Simulation summary

According to r²SCAN+rVV10, a single Ta adatom on Ir(111) under 1.5% of biaxial tension has a minimum adatom–Ir distance at the TS of the lowest-barrier hop of 2.32 angstrom, an adatom z coordinate at the saddle point of the easiest hop, with the clean surface's topmost atom at z = 0 of 1.74 angstrom, a q_Bader(TS), lowest-barrier hop of 1.23 e and a size of the adatom's Hirshfeld spin moment at the activated state of the easiest hop of 0.00 μB.